Formula	Symmetry	Theory	Remark	Formation energy per atom [eV atom⁻¹]	lab value
Nb₃SnS₈	#164	optPBE-vdW	-	-0.95	-
KCoSe₂	#160	DFT (PBEsol)	-	-0.60	-
ZrTiPd₂Si₄	#99	PET-OMAD-S (machine-learned potential)	-	-0.68	-
BeCu2GeTe4	I-42m	mBEEF	doubtful: it includes the strain energy of another functional's geometry	-0.21	-
InAl₂PAs₂	#119	PET-MAD-S 1.6 (machine-learned potential)	-	-0.55	-
Bi₃Sb₂Te	#164	DFT (PBEsol)	-	-0.03	-
TiRhAs	#216	RPA@r2SCAN	-	-0.92	-
SrMoO3	C2/m	BEEF-vdW	-	-2.45	SrMoO3 (Pm-3m): formation enthalpy = -295.6 kcal/mol, or -2.564 eV/atom (298 K)
Fr₂Cs₃RbH₆	#8	PET-MAD-S 1.6+D3(BJ) (machine-learned potential)	-	-0.23	-
Hf₂AuB₂	#65	r2SCAN+SOC	-	-0.81	-
VFe3O6	R3	DFT (r2SCAN)	not the ground state; doubtful	-1.88	-
LaYSc₂Ge₂O₁₀	#5	r2SCAN+D3(BJ)-ATM	doubtful: it includes the strain energy of another functional's geometry	-3.15	-
GePb5C2	R3m	PET-MAD-S 1.6 (machine-learned potential)	-	0.79	-
CuAgSe4O10	P-1	SevenNet-0+D3(BJ) (machine-learned potential)	-	-0.68	-
PbZn₃Se₃Te	#156	PET-OMat-S (machine-learned potential)	-	-0.53	-
Fr₃CsBr₄I₄	#38	DFT (PBEsol)	-	-1.25	-